Computed values

PdNi2Pt3Ca3Ge6 in F222 / DFT-PBEsol / average distance between Ni and its 4 nearest neighbours 2.385 Å
Ni3PtS4 in Fmmm / DFT-r2SCAN / average distance between Ni and its 4 nearest neighbours 2.196 Å
Ni3CuO4 in Fmmm / DFT-r2SCAN / average distance between Ni and its 4 nearest neighbours 1.866 Å
NiFeLa4O8 in C2/m / DFT-PBEsol / average distance between Ni and its 4 nearest neighbours 1.873 Å / average distance between Fe and its 4 nearest neighbours 1.922 Å
Zr2NiGeSi in C2/m / DFT-r2SCAN / average distance between Ni and its 4 nearest neighbours 2.349 Å
NiCoMo2Ge2 in Pmc2_1 / DFT-r2SCAN / average distance between Ni and its 4 nearest neighbours 2.320 Å